DFT results

CaYIr4 intermetallic (space group F-43m) (biaxially strained by +3% in the (001) plane, cell otherwise fixed) was studied in r²SCAN, where its average DOS within approximately ±0.2 eV of the Fermi level equals 0.889 states/eV per atom, its strain energy equals 39.91 meV atom⁻¹ and its mean in-plane normal stress in the tension-positive convention equals 11.11 GPa.
Within LDA, Si4GeSn3 (space group Cmm2) is found to have a mean atomic volume of 24 Å³/atom.